Simulation summary

LAK on r2SCAN geometries gives an O atom (bonded to 3 In and 1 Ga; 2.80 Å from the defect) at an O vacancy (charge +2; the missing O was bonded to 1 In, 1 Ga and 1 Zn; nearest metals Zn at 2.1 Å, In at 2.5 Å, Ga at 3.0 Å, Ga at 3.1 Å and Ga at 3.5 Å) in amorphous InGaZnO4 cooled from the melt at 270 K/ps (remark: such values missed their lab check; a learned potential made the glass; the sign means little, as η is near 1) a quadrupole coupling C_Q of ¹⁷O of 1.63 MHz.